Simulation summary

Compound; Space group; Functional; Result
Ca₂MgSbN; P4/mmm, No. 123; DFT-r2SCAN; "electron occupation of the 5s subshell per antimony atom 1.8; barycentre of the filled part of the Sb 5s band referenced to the Fermi energy -9.15 eV; electron occupation of the 5p subshell per antimony atom 4.9; barycentre of the filled part of the Sb 5p band referenced to the Fermi energy -2.22 eV; electron occupation of the 2p subshell per nitrogen atom 4.9; barycentre of the filled part of the N 2p band referenced to the Fermi energy -2.39 eV"
Hf₃Rh₂Pd₂; C2/m, No. 12; DFT-r2SCAN; "electron occupation of the 5d subshell per hafnium atom 2.9; barycentre of the filled part of the Hf 5d band referenced to the Fermi energy -3.07 eV; electron occupation of the 4d subshell per rhodium atom 8.3; barycentre of the filled part of the Rh 4d band referenced to the Fermi energy -3.22 eV; electron occupation of the 4d subshell per palladium atom 9.2; barycentre of the filled part of the Pd 4d band referenced to the Fermi energy -3.67 eV"
Rb₆SeI₂Br₂; C2/m, No. 12; r²SCAN+rVV10; "electron occupation of the 4p subshell per bromine atom 5.8; mean energy of the filled bromine 4p states measured from the valence band edge -2.76 eV"
ThCo9Si2; I41/amd; DFT-r2SCAN; "electron occupation of the 3p subshell per silicon atom 3.2; barycentre of the filled part of the Si 3p band referenced to the Fermi energy -4.75 eV"
CaCu₃Ga₂Ta₂O₁₂; Pn3̄, No. 201; r²SCAN+U; "electron occupation of the 3d subshell per copper atom 9.2; mean energy of the filled copper 3d states measured from the valence band edge -3.27 eV; electron occupation of the 4s subshell per gallium atom 0.5; mean energy of the filled gallium 4s states measured from the valence band edge -6.39 eV; electron occupation of the 4p subshell per gallium atom 0.7; mean energy of the filled gallium 4p states measured from the valence band edge -4.40 eV"
BaSrNiO₄; I4mm, No. 107; r²SCAN+U; "electron occupation of the 5p subshell per barium atom 5.9; barycentre of the filled part of the Ba 5p band referenced to the Fermi energy -10.15 eV; electron occupation of the 3d subshell per nickel atom 8.0; barycentre of the filled part of the Ni 3d band referenced to the Fermi energy -3.55 eV; electron occupation of the 2p subshell per oxygen atom 5.1; barycentre of the filled part of the O 2p band referenced to the Fermi energy -1.79 eV"
Fe₄Co₈Al₃Si; R3̄m, No. 166; DFT-r2SCAN; "electron occupation of the 3p subshell per silicon atom 3.3; barycentre of the filled part of the Si 3p band referenced to the Fermi energy -4.78 eV"
CaNi9Si2; I41/amd; DFT-r2SCAN; "electron occupation of the 3d subshell per nickel atom 8.9; barycentre of the filled part of the Ni 3d band referenced to the Fermi energy -1.92 eV; electron occupation of the 3p subshell per silicon atom 3.1; barycentre of the filled part of the Si 3p band referenced to the Fermi energy -4.75 eV"